Computed values

CuTaO3 (C2/m); strained cells' levels (r2SCAN, without spin-orbit coupling); holes' deformation potential: 0.6 eV
YZrPt6 (Fm-3m); DFT-r2SCAN; bulk modulus: 214 GPa
Fe2Ti2O7 (P-1); r2SCAN+U; largest atomic moment: 3.98 μB; magnetisation: 0.00 T; lead of parallel spins over the best other order: -17 meV per magnetic atom
1T-HfTe2; r2SCAN with spin-orbit coupling; inversion energy by r2SCAN (negative if inverted): 0.27 eV
CaLa3Ir8 (R3m); DFT-r2SCAN; phonon-limited resistivity at 300 K: 138.9 μΩ cm
Ga2Te3 (Cc); G0W0@r2SCAN; computed excess of the least direct gap over the band gap by G0W0, before the exciton: 0.20 eV
Y3NiZn3Ge2 (P-62m); DFT-r2SCAN; magnetic moment: 0.00 μB per atom
GaAl2P3 (Imm2), temperature: 300; DFT-r2SCAN; lattice thermal conductivity along c at 300 K by the Boltzmann equation in r2SCAN: 42.00 W/(m K)
ScCu3Al2 (P63/mmc); DFT-r2SCAN; magnetic moment: 0.00 μB per atom
Sc5Ge4 (Pnma); DFT-r2SCAN; spin polarisation of the current, negative for the minority spin: 0.00 %; lowest plasma frequency of any direction: 1.26 eV; highest plasma frequency of any direction: 2.40 eV; resistivity times mean free path: 33.8 10⁻¹⁶ Ω m²; resistivity times mean free path, along the best axis: 24.8 10⁻¹⁶ Ω m²; resistivity times mean free path, along the worst axis: 93.4 10⁻¹⁶ Ω m²
Rb2KFeF6 (Fm-3m); r2SCAN+U; computed band gap: 3.96 eV
SrSb (P-62m); Boltzmann equation in r2SCAN; share of the lattice thermal conductivity that is tunnelling between modes at 300 K by the Boltzmann equation in r2SCAN: 6.63 %; mean width of the phonons, as a share of their frequency, at 300 K by the Boltzmann equation in r2SCAN: 1.52 %
Th2IrAu (Fm-3m); DFT-r2SCAN; magnetic moment: 0.00 μB per atom
SnNbSe2 (P-6m2); r2SCAN+rVV10; density: 6.54 g/cm³; energy above competing phases: 6 meV/atom; cohesive energy: 4.66 eV/atom; states at Fermi level: 0.29 per eV per atom
Cu2MgIn2S5 (Cm); DFT-HSE06; computed least direct gap: 1.30 eV; computed band gap with spin-orbit coupling: 1.29 eV; density: 4.12 g/cm³; energy above competing phases: 19 meV/atom
Sr6HfO8 (Fm-3m); DFT-HSE06; computed band gap: 5.14 eV